BEEF-vdW on rev-vdW-DF2 geometries gives an ordered monolayer of the amine C6H7N (R-NH2 → RNH2*, R = phenyl) on clean Al(111) (molecules packed at 4.15 per nm², 2 to a cell) (remark: not checked against measurements; a thicker slab binds a little more weakly; not every molecule is bonded to the surface) a reaction energy per molecule (from the uncoated surface and the gas, negative if favourable) of -0.60 eV.

BEEF-vdW on rev-vdW-DF2 geometries gives an ordered monolayer of the alkyne C20H38 (R-C≡CH → RCC* + ½ H2, R = octadecyl) on clean Co(0001) (molecules packed at 5.44 per nm², 2 to a cell) (remark: not checked against measurements) a reaction energy per molecule (from the uncoated surface and the gas, negative if favourable) of -2.31 eV and a work function of the uncoated surface of 5.14 eV.

r2SCAN+rVV10 on rev-vdW-DF2 geometries predicts that an ordered monolayer of the carboxylic acid C11H5F17O2 (R-COOH → RCOO* + ½ H2, R = 1H,1H,2H,2H-perfluorodecyl) on bare Pd(111) (3.05 molecules per nm², 1 per cell) (remark: not checked against measurements; r2SCAN+rVV10's magnetism here may be an artefact) has a reaction energy per molecule (from the uncoated surface and the gas, negative if favourable) of -1.34 eV and a work function of the uncoated surface of 5.34 eV.

optB88-vdW on rev-vdW-DF2 geometries predicts that an ordered monolayer of the phosphonic acid C6H7O3P (R-PO(OH)2 → RPO3H* + ½ H2, R = phenyl) on clean Ag(111) (molecules packed at 3.97 per nm², 2 to a cell) (remark: not checked against measurements) has a reaction energy per molecule (from the uncoated surface and the gas, negative if favourable) of -1.70 eV.